Formula & Case & Method & Remark & Arrhenius activation energy of molecular desorption (250 °C) [eV] & Log10 of the prefactor of molecular desorption in s⁻¹ (250 °C) & Log10 of the rate constant of molecular desorption in s⁻¹ (150 °C) & Log10 of the rate constant of molecular desorption in s⁻¹ (250 °C) & Log10 of the rate constant of molecular desorption in s⁻¹ (350 °C) & Log10 of the rate constant of molecular desorption in s⁻¹ (450 °C) \\
\hline
dried a-SiO$_2$ with strained, exposed Si sites and 1.4 free OH/nm² & (dimethylamino)trimethylsilane adsorbed, 1.45 nm² supercell & transition-state theory on r²SCAN+rVV10 & not checked against measurements; one patch of a glass that a learned potential made; the slab has a lower form & 1.70 & 19.9 & -0.4 & 3.5 & 6.1 & 8.0 \\